DFT results

- GeSe, atomically thin sheet, isotropic in-plane strain of +3%: PBE electron affinity 3.60 eV
- monoclinic Be₂Zn₂STe₃ (#8): PBEsol volume 22.6 Å³/atom
- tetragonal Sr₂RuNbO₆ (#123): PBEsol volume 12.4 Å³/atom
- V2Cl3Br3, sheet, on the lattice of Ti2Cl3Br3: PBE (remark: without LO-TO splitting) highest zone-center phonon 330 cm-1
- orthorhombic AlW₆ (#69): PBE density 16.77 g/cm³, mean distance to the nearest neighbour 2.729 Å, lattice constant a 3.192 Å, lattice constant b 4.504 Å, lattice constant c 31.14 Å, mean distance from the Al site to its 8 nearest neighbours 2.731 Å
- monoclinic ordered Ta₀.₅Nb₀.₅O₂ (#14), +1.5% uniaxial strain parallel to [100]: SevenNet-0 (machine-learned potential) volume 12.2 Å³/atom
- orthorhombic Cd₂MoC₂ (#44): MACE-MPA-0 (machine-learned potential) volume 18.7 Å³/atom
- trigonal WMoS₂Te₂ (#156): LAK theoretical smallest direct gap 1.255 eV
- Mn₂PAsS₆, atomically thin sheet: PBE theoretical band gap 0.16 eV
- rhombohedral Ag₃Cu₂AuSn₂ (#160): MACE-MPA-0 (machine-learned potential) formation energy 0.06 eV/atom
- rhombohedral PtCoOSe (#160), -0.8% biaxial strain parallel to (0001): PBEsol strain normal to the (0001) plane 0.426 %
- TaSbO5 (I4mm), at 10 GPa: optB86b-vdW electron effective mass 1.11 m_e
- monoclinic Rb₂AgFe₃F₁₂ (#12): r2SCAN largest spin moment on one atom 4.270 μB
- In2GaS3 (Immm): PBE theoretical band gap 0.00 eV
- orthorhombic ordered Sn₀.₅Ge₀.₅O₂ (#65), [010] axis strained by +2.4%, remaining dimensions unchanged: r2SCAN theoretical band gap 1.58 eV
- ordered HfSe₁.₅S₀.₅, atomically thin sheet: revTPSS theoretical smallest direct gap 0.640 eV